Computed values

DFT-r2SCAN predicts that U2Os3Al (R-3m) (remark: the magnetic order is undecided) has a net magnetization of 0.00 μ_B/atom.

B3LYP predicts that Ca7Zn24PtO32 (P1) has a net magnetization of 0.00 μ_B/atom.

DFT-r2SCAN gives Sr2Si5N8 (Pmn21) a net magnetization of 0.00 μ_B/atom.

r2SCAN+rVV10 predicts that Hg2TeS (P3m1, trigonal) has a net magnetization of 0.00 μ_B/atom.

DFT-r2SCAN gives CdZn4S5 (R3m, rhombohedral) a net magnetization of 0.00 μ_B/atom.

r2SCAN+rVV10 gives Ba5La3Ga4O16 (P1, triclinic) (remark: the magnetic order is undecided) a net magnetization of 0.03 μ_B/atom.

DFT-r2SCAN gives YTiNi (P4/nmm) a net magnetization of 0.00 μ_B/atom.

r2SCAN+U predicts that CaFeP2O7 (P-1, triclinic) has a net magnetization of 0.00 μ_B/atom.

r2SCAN+rVV10 gives Tl2MoI6 (R-3, rhombohedral) a net magnetization of 0.22 μ_B/atom.

DFT-r2SCAN predicts that Bi2MgTiO6 (R3, rhombohedral) has a net magnetization of 0.00 μ_B/atom.

HSE06+D3 predicts that InAsSe3 (Cmc21) has a net magnetization of 0.00 μ_B/atom.

DFT-r2SCAN predicts that Y5Te3 (Pnma, orthorhombic) has a net magnetization of 0.00 μ_B/atom.